1. V2Fe (P-3m1), at 5 GPa: HSE06 density of states within about 0.2 eV of the Fermi level 0.253 states/eV per atom
2. Si$_{4}$SrY (I$\bar{4}$m2): WC formation energy -0.51 eV per atom
3. CoMnO$_{3}$ (R$\bar{3}$): LDA net magnetic moment 0.00 μB per atom [measured: saturation moment per atom = 0.144 μB (ilmenite, extrapolated to 0 K and infinite field)]
4. AgCuCdSiTe4 (I-4), +2% biaxial strain in the (110) plane: HSE06 calculated band gap 1.00 eV